First-principles data

r2SCAN+rVV10 run on clean Co(0001) surface, surface Co atom (bonded to 9 Co, and to Se of the adsorbate; 0.1 Å above the adsorbate-free surface's top heavy atom; one of 3 alike) beside reacted H2Se (split into Se (on Co) and 2 × H (on Co)), at a coverage of 1.19/nm² (remark: other products may be lower) finished: shortest Co–Co bond length = 2.42 Å, longest Co–Co bond length = 2.53 Å, substrate–adsorbate bond distance d(Co–Se) = 2.32 Å